{"compound": "TaSn2Se6", "system": "Se_Sn (q = 0) defect in a sheet, 27-atom cell", "method": "r2SCAN meta-GGA", "distance between the outermost atomic planes [angstrom]": 3.309, "average outward breathing displacement of the defect's nearest neighbours [angstrom]": -0.057, "greatest distance moved by any host atom [angstrom]": 0.177}
{"compound": "ordered PtS0.5Se1.5", "system": "V_Se (q = 0) defect (site 2 of 6) in a sheet, 36-atom cell", "method": "HSE06 hybrid DFT", "distance between the outermost atomic planes [angstrom]": 2.750, "average outward breathing displacement of the defect's nearest neighbours [angstrom]": -0.028, "greatest distance moved by any host atom [angstrom]": 0.120}
{"compound": "LiZnCl3", "system": "V_Cl (q = 0) defect (2-fold site) in a sheet, 40-atom cell", "method": "r2SCAN meta-GGA", "distance between the outermost atomic planes [angstrom]": 7.611, "average outward breathing displacement of the defect's nearest neighbours [angstrom]": -0.222, "greatest distance moved by any host atom [angstrom]": 0.369}
{"compound": "Ti2SiAsTe2", "system": "V_Si (q = 0) defect in a sheet, 24-atom cell", "method": "r2SCAN meta-GGA", "distance between the outermost atomic planes [angstrom]": 6.631, "average outward breathing displacement of the defect's nearest neighbours [angstrom]": 0.006, "greatest distance moved by any host atom [angstrom]": 0.102}
{"compound": "mercury diiodide", "system": "V_I (q = 0) defect (site 1 of 3) in a sheet, 24-atom cell", "method": "r2SCAN meta-GGA", "distance between the outermost atomic planes [angstrom]": 6.978, "average outward breathing displacement of the defect's nearest neighbours [angstrom]": 0.979, "greatest distance moved by any host atom [angstrom]": 0.981}
{"compound": "titanium(II) bromide", "system": "vanadium substituting for titanium in a sheet, 12.5% V", "method": "DFT (PBEsol)", "distance between the outermost atomic planes [angstrom]": 3.763, "⟨dNN⟩ (dopant site, 8-fold coordination) [angstrom]": 2.624, "per-atom area change ΔA/A0 [%]": -0.160}
{"compound": "ZrS2Br2", "system": "V_S (q = 0) defect (site 2 of 2) in a sheet, 30-atom cell", "method": "HSE06 hybrid DFT", "distance between the outermost atomic planes [angstrom]": 3.973, "greatest distance moved by any host atom [angstrom]": 0.941}
{"compound": "La2Rh2Bi", "system": "(100)-oriented film, about 8 Å thick (on the ordered crystal's own axes), with Ce for the outermost La", "method": "DFT (PBEsol)", "distance between the outermost atomic planes [angstrom]": 6.154}
{"compound": "ordered PtS0.75Se1.25", "system": "V_Se (q = 0) defect (site 3 of 5) in a sheet, 36-atom cell", "method": "HSE06 hybrid DFT", "distance between the outermost atomic planes [angstrom]": 2.835, "average outward breathing displacement of the defect's nearest neighbours [angstrom]": -0.024, "greatest distance moved by any host atom [angstrom]": 0.079}
{"compound": "ordered HfPtS1.5Se2.5", "system": "S_Pt (q = 0) defect in a sheet, 36-atom cell", "method": "HSE06 hybrid DFT", "distance between the outermost atomic planes [angstrom]": 3.315, "average outward breathing displacement of the defect's nearest neighbours [angstrom]": 0.071, "greatest distance moved by any host atom [angstrom]": 0.265}
{"compound": "CoAlCl6", "system": "neutral Co vacancy in a sheet, 32-atom cell", "method": "r2SCAN meta-GGA", "distance between the outermost atomic planes [angstrom]": 2.920, "average outward breathing displacement of the defect's nearest neighbours [angstrom]": 0.189, "greatest distance moved by any host atom [angstrom]": 0.217}
{"compound": "In8Te2Se3S3", "system": "neutral Se-on-In antisite (site 7 of 8) in a sheet, 32-atom cell", "method": "r2SCAN meta-GGA", "remark": "doubtful: the cell, or its vacuum, may be too small for this result", "distance between the outermost atomic planes [angstrom]": 5.980, "average outward breathing displacement of the defect's nearest neighbours [angstrom]": 0.281, "greatest distance moved by any host atom [angstrom]": 0.686}
{"compound": "TeAsCl", "system": "As_Te (q = 0) defect in a sheet, 36-atom cell", "method": "DFT (PBEsol)", "distance between the outermost atomic planes [angstrom]": 3.264, "average outward breathing displacement of the defect's nearest neighbours [angstrom]": -0.126, "greatest distance moved by any host atom [angstrom]": 0.350}
{"compound": "ordered W0.5Mo0.5S2", "system": "V_Mo (q = 0) defect in a sheet, 24-atom cell", "method": "HSE06 hybrid DFT", "distance between the outermost atomic planes [angstrom]": 3.158, "average outward breathing displacement of the defect's nearest neighbours [angstrom]": 0.090, "greatest distance moved by any host atom [angstrom]": 0.127}
{"compound": "FeNb2S6", "system": "Fe_Nb (q = 0) defect in a sheet, 27-atom cell", "method": "DFT (PBEsol)", "distance between the outermost atomic planes [angstrom]": 3.577, "average outward breathing displacement of the defect's nearest neighbours [angstrom]": -0.148, "greatest distance moved by any host atom [angstrom]": 0.397}
{"compound": "HfZrS2Te2", "system": "Bi substituting for Te (next to 2 Hf and 1 Zr) in a sheet, 25% Bi", "method": "r2SCAN meta-GGA", "distance between the outermost atomic planes [angstrom]": 3.905, "⟨dNN⟩ (dopant site, 3-fold coordination) [angstrom]": 3.071, "per-atom area change ΔA/A0 [%]": -2.407}
{"compound": "NbMo3S8", "system": "neutral Mo vacancy (site 2 of 3) in a sheet, 36-atom cell", "method": "r2SCAN meta-GGA", "distance between the outermost atomic planes [angstrom]": 3.122, "average outward breathing displacement of the defect's nearest neighbours [angstrom]": 0.064, "greatest distance moved by any host atom [angstrom]": 0.089}
{"compound": "VSnSe4", "system": "S substituting for Se (next to 2 Sn and 1 V) in a sheet, 6.25% S", "method": "r2SCAN meta-GGA", "distance between the outermost atomic planes [angstrom]": 3.256, "⟨dNN⟩ (dopant site, 3-fold coordination) [angstrom]": 2.524, "per-atom area change ΔA/A0 [%]": -0.314}
{"compound": "La2SeSTe4", "system": "neutral Se vacancy in a sheet, 32-atom cell", "method": "r2SCAN meta-GGA", "distance between the outermost atomic planes [angstrom]": 8.971, "average outward breathing displacement of the defect's nearest neighbours [angstrom]": 0.090, "greatest distance moved by any host atom [angstrom]": 0.152}
{"compound": "VMn3Te8", "system": "neutral vanadium on the tellurium site (next to 3 Mn) in a sheet, 36-atom cell", "method": "r2SCAN meta-GGA", "distance between the outermost atomic planes [angstrom]": 3.474, "average outward breathing displacement of the defect's nearest neighbours [angstrom]": 0.578, "greatest distance moved by any host atom [angstrom]": 0.590}
{"compound": "Ni5SiSe2", "system": "Ni_Se (q = 0) defect in a sheet, 32-atom cell", "method": "r2SCAN meta-GGA", "distance between the outermost atomic planes [angstrom]": 6.332, "average outward breathing displacement of the defect's nearest neighbours [angstrom]": 0.003, "greatest distance moved by any host atom [angstrom]": 0.013}
{"compound": "germanium monophosphide", "system": "P_Ge (q = 0) defect in a sheet, 48-atom cell", "method": "r2SCAN meta-GGA", "distance between the outermost atomic planes [angstrom]": 4.600, "average outward breathing displacement of the defect's nearest neighbours [angstrom]": -0.068, "greatest distance moved by any host atom [angstrom]": 0.110}
{"compound": "Ta2Se", "system": "neutral Ta vacancy (14-fold site) in a sheet, 54-atom cell", "method": "r2SCAN meta-GGA", "distance between the outermost atomic planes [angstrom]": 7.263, "average outward breathing displacement of the defect's nearest neighbours [angstrom]": -0.045, "greatest distance moved by any host atom [angstrom]": 0.182}
{"compound": "VTaCSe2", "system": "Br_Se defect (next to 3 Ta) in a sheet, 12.5% Br", "method": "r2SCAN meta-GGA", "distance between the outermost atomic planes [angstrom]": 5.708, "⟨dNN⟩ (dopant site, 3-fold coordination) [angstrom]": 2.697, "per-atom area change ΔA/A0 [%]": 1.108}
{"compound": "TlHBr2", "system": "(100)-oriented film, about 7 Å thick (on the ordered crystal's own axes), with Cl for the outermost Br", "method": "DFT (PBEsol)", "distance between the outermost atomic planes [angstrom]": 6.139, "first-neighbor distance from a substitutional site to the film's host atoms [angstrom]": 1.356}